Simulation summary

We ran DFT (r2SCAN) on the Mn_Al defect at the Σ9 (221)[1-10] symmetric tilt GB in CsCl-type NiAl (1.35 solute atoms per nm²) (remark: a lower structure may exist) and found that its minimum Mn-Ni internuclear distance is 2.46 Å, its minimum Mn-Al internuclear distance is 2.64 Å, its Q_Bader of solute Mn is 0.53 e, its additional expansion perpendicular to the boundary plane vs. the clean boundary is -0.02 Å and its m_Mn, magnetic moment of the Mn solute is 3.68 μ_B.